Calculated properties

Compound  Symmetry  Case  Functional  Result
surface-bound SiCl2CH3 on silicon-terminated Mo5Si3(110)  -  -  rev-vdW-DF2  net Bader charge on the adsorbate -0.32 e; work function change on adsorption (one adsorbate per 1.01 nm²) 0.00 eV; highest harmonic wavenumber of the adsorbate 3024 cm-1
monoclinic hafnium oxide  P21/c, #14  C-for-O substitution next to a Sc-for-Hf substitution, charge +2, spin 1/2, on the O site with 3 Hf at a mean 2.08 Å, about C1 symmetry  r2SCAN on HSE06 geometries  net spin on all the C atoms 0.53 electrons; net spin on all the Hf atoms 0.17 electrons; net spin on all the O atoms 0.29 electrons; net spin on all the Sc atoms 0.00 electrons